[scalar-relativistic r²SCAN] an isolated pair of neutral He and Ni atoms, lowest electronic state found, the interaction energy over the bare nuclei's repulsion (remark: not checked against measurements): V(r)/[Z₁Z₂e²/(4πε₀r)] at a separation of 0.25 Å = 0.237, V(r)/[Z₁Z₂e²/(4πε₀r)] at a separation of 0.3 Å = 0.183, V(r)/[Z₁Z₂e²/(4πε₀r)] at a separation of 0.35 Å = 0.142, V(r)/[Z₁Z₂e²/(4πε₀r)] at a separation of 0.4 Å = 0.112, V(r)/[Z₁Z₂e²/(4πε₀r)] at a separation of 0.45 Å = 0.0898, V(r)/[Z₁Z₂e²/(4πε₀r)] at a separation of 0.5 Å = 0.0729
[scalar-relativistic r²SCAN] Be + S system (two neutral atoms in free space), lowest electronic state found, the interaction energy over the bare nuclei's repulsion (remark: not checked against measurements): V(r)/[Z₁Z₂e²/(4πε₀r)] at a separation of 1.3 Å = 0.00227, V(r)/[Z₁Z₂e²/(4πε₀r)] at a separation of 1.4 Å = -0.00158, V(r)/[Z₁Z₂e²/(4πε₀r)] at a separation of 1.5 Å = -0.00422
[scalar-relativistic r²SCAN] Sc + Rb system (two neutral atoms in free space), lowest electronic state found, the interaction energy over the bare nuclei's repulsion (remark: not checked against measurements): V(r)/[Z₁Z₂e²/(4πε₀r)] at a separation of 2 Å = 0.000671, V(r)/[Z₁Z₂e²/(4πε₀r)] at a separation of 2.2 Å = 0.000357, V(r)/[Z₁Z₂e²/(4πε₀r)] at a separation of 2.4 Å = 0.000177, V(r)/[Z₁Z₂e²/(4πε₀r)] at a separation of 2.6 Å = 6.14e-05, V(r)/[Z₁Z₂e²/(4πε₀r)] at a separation of 2.8 Å = -1.77e-05, V(r)/[Z₁Z₂e²/(4πε₀r)] at a separation of 3 Å = -7.04e-05
[scalar-relativistic r²SCAN] F + Ge system (two neutral atoms in free space), lowest electronic state found, the interaction energy over the bare nuclei's repulsion (remark: not checked against measurements): V(r)/[Z₁Z₂e²/(4πε₀r)] at a separation of 0.15 Å = 0.350, V(r)/[Z₁Z₂e²/(4πε₀r)] at a separation of 0.2 Å = 0.267, V(r)/[Z₁Z₂e²/(4πε₀r)] at a separation of 0.25 Å = 0.212, V(r)/[Z₁Z₂e²/(4πε₀r)] at a separation of 0.3 Å = 0.170, V(r)/[Z₁Z₂e²/(4πε₀r)] at a separation of 0.35 Å = 0.134, V(r)/[Z₁Z₂e²/(4πε₀r)] at a separation of 0.4 Å = 0.106
[scalar-relativistic r²SCAN] an isolated pair of neutral P and Tl atoms, lowest electronic state found, the interaction energy over the bare nuclei's repulsion (remark: not checked against measurements): V(r)/[Z₁Z₂e²/(4πε₀r)] at a separation of 0.25 Å = 0.160, V(r)/[Z₁Z₂e²/(4πε₀r)] at a separation of 0.3 Å = 0.123, V(r)/[Z₁Z₂e²/(4πε₀r)] at a separation of 0.35 Å = 0.0972, V(r)/[Z₁Z₂e²/(4πε₀r)] at a separation of 0.4 Å = 0.0775, V(r)/[Z₁Z₂e²/(4πε₀r)] at a separation of 0.45 Å = 0.0621, V(r)/[Z₁Z₂e²/(4πε₀r)] at a separation of 0.5 Å = 0.0502
[scalar-relativistic r²SCAN] Pd + Hg system (two neutral atoms in free space), lowest electronic state found, the interaction energy over the bare nuclei's repulsion (remark: not checked against measurements): V(r)/[Z₁Z₂e²/(4πε₀r)] at a separation of 0.9 Å = 0.00795, V(r)/[Z₁Z₂e²/(4πε₀r)] at a separation of 1 Å = 0.00561, V(r)/[Z₁Z₂e²/(4πε₀r)] at a separation of 1.1 Å = 0.00399, V(r)/[Z₁Z₂e²/(4πε₀r)] at a separation of 1.2 Å = 0.00285, V(r)/[Z₁Z₂e²/(4πε₀r)] at a separation of 1.3 Å = 0.00202, V(r)/[Z₁Z₂e²/(4πε₀r)] at a separation of 1.4 Å = 0.00141
[scalar-relativistic r²SCAN] Cs + Tl system (two neutral atoms in free space), lowest electronic state found, the interaction energy over the bare nuclei's repulsion (remark: not checked against measurements; lacks spin-orbit coupling, which matters here): V(r)/[Z₁Z₂e²/(4πε₀r)] at a separation of 1.2 Å = 0.00306, V(r)/[Z₁Z₂e²/(4πε₀r)] at a separation of 1.3 Å = 0.00223, V(r)/[Z₁Z₂e²/(4πε₀r)] at a separation of 1.4 Å = 0.00165, V(r)/[Z₁Z₂e²/(4πε₀r)] at a separation of 1.5 Å = 0.00123, V(r)/[Z₁Z₂e²/(4πε₀r)] at a separation of 1.6 Å = 0.000921, V(r)/[Z₁Z₂e²/(4πε₀r)] at a separation of 1.8 Å = 0.000520
[scalar-relativistic r²SCAN] Ca + Pt system (two neutral atoms in free space), lowest electronic state found, the interaction energy over the bare nuclei's repulsion (remark: not checked against measurements): V(r)/[Z₁Z₂e²/(4πε₀r)] at a separation of 0.3 Å = 0.119, V(r)/[Z₁Z₂e²/(4πε₀r)] at a separation of 0.35 Å = 0.0929, V(r)/[Z₁Z₂e²/(4πε₀r)] at a separation of 0.4 Å = 0.0731, V(r)/[Z₁Z₂e²/(4πε₀r)] at a separation of 0.45 Å = 0.0579, V(r)/[Z₁Z₂e²/(4πε₀r)] at a separation of 0.5 Å = 0.0465, V(r)/[Z₁Z₂e²/(4πε₀r)] at a separation of 0.6 Å = 0.0311